Computed values

monoclinic hafnium oxide [P21/c, no. 14], Ca–vacancy complex (Ca(Hf)–V(O)), charge +1, spin 1/2, on the O site with 3 Hf at a mean 2.08 Å, about C1 symmetry, nucleus: Hf with 7 O at 2.02 to 2.24 Å, 2.12 Å from the atom with the most spin; r2SCAN on HSE06 geometries (remark: this charge is never the stable one; the isotropic part lacks core polarization); isotropic hyperfine coupling constant of ¹⁷⁷Hf -18.2 MHz; axial part (A∥ − A_iso)/2 of the ¹⁷⁷Hf hyperfine tensor -0.50 MHz